Simulation summary

Q: What does HSE06 on r2SCAN geometries give for an H atom (neighbours Ga at 1.67 Å (which has 3 O), Zn at 1.77 Å (3 O); nearest O at 2.67 and 2.73 Å) at an O vacancy holding one H (charge +1; as H on metal; the missing O was bonded to 2 In, 1 Ga and 1 Zn; nearest metals Ga at 1.7 Å, Zn at 2.0 Å, In at 2.6 Å, In at 2.9 Å and Ga at 3.2 Å) in low-density a-InGaZnO$_{4}$ (ρ = 5.53 g/cm³) (remark: such values missed their lab check, which had only other elements; a learned potential made the glass)?
A: The ²H QCC (C_Q) is 0.078 MHz and the η$_{Q}$ is 0.07.